ordered Mo0.75W0.25S2 (Imm2), under uniaxial strain of +1.5% in the [100] direction | LDA | hole mass (harmonic mean over directions) 0.637 m_e | energy relative to the unstrained cell 2.702 meV/atom | uniaxial stress, positive in tension 3.323 GPa
CrMoO6, two-dimensional crystal, +0.5% in-plane biaxial strain | LDA+U | hole mass (harmonic mean over directions) 1.089 m_e | energy relative to the unstrained cell 0.161 meV/atom | mean in-plane stress, positive in tension 0.657 N/m
cubic BAs (F-43m), +1.12% shear strain between [110] and [001] | PBEsol | hole mass (harmonic mean over directions) 0.230 m_e | energy relative to the unstrained cell 0.795 meV/atom | shear stress 1.665 GPa
CdZnSnO4 (Imma) | PBEsol (remark: doubtful) | hole mass (harmonic mean over directions) 1.942 m_e
Pb2HfZrO6 (P4/mmm), on the lattice of Pb2HfTiO6 | PBE | hole mass (harmonic mean over directions) 0.406 m_e
NaMnAs (P4/nmm), +2.4% biaxial strain in the (110) plane | TASK (remark: doubtful) | hole mass (harmonic mean over directions) 0.463 m_e
ordered Hf0.5Zr0.25Ti0.25S2, two-dimensional crystal | rVV10 | hole mass (harmonic mean over directions) 0.238 m_e
ordered Cd0.5Zn0.5SnO3 (R3), -1.5% (10-10) biaxial strain | PBE (remark: doubtful) | hole mass (harmonic mean over directions) 2.744 m_e
KScZr2O6 (P4/mmm) | optB88-vdW | hole mass (harmonic mean over directions) 1.281 m_e
α-aluminium fluoride (R-3c), under 2 GPa pressure | WC (remark: doubtful) | hole mass (harmonic mean over directions) 4.808 m_e
MgSiAs2 (magnesium silicon arsenide) (Pna2_1) | PBE | hole mass (harmonic mean over directions) 0.279 m_e
PbCd5SeTe5 (P3m1) | LDA | hole mass (harmonic mean over directions) 0.279 m_e